intermetallic Hf₃Ta₂Ga₃ (P3̄1m, trigonal) was studied in HISS, where its density of states within about 0.4 eV of the Fermi level equals 0.329 states/eV per atom. Within mTASK, the neutral Zr vacancy in yttrium zirconium nitride Y₃Zr₂N₄ (P3̄m1, trigonal) (supercell of 36 atoms) is found to have a density of states within about 0.4 eV of the Fermi level of 0.329 states/eV per atom. Within PET-OMat-S (machine-learned potential), the (110) surface of ScVFe2 (P4/mmm) (4.1 Å film) is found to have a surface energy of 1.81 J/m². Within DFT-HSE06, the yttrium oxide YO (R3̄m, rhombohedral) is found to have a calculated gap between filled and empty levels of 0.033 eV.